Computed values

According to r2SCAN meta-GGA, N_O in GaCrB2O6 in R-3 (substitution level 1/24) has a length of lattice vector a of 4.593 Å, a length of lattice vector c of 14.23 Å, a d_avg (doped site to nearest atom) of 1.463 Å and a relative change in volume per atom of 0.146 %.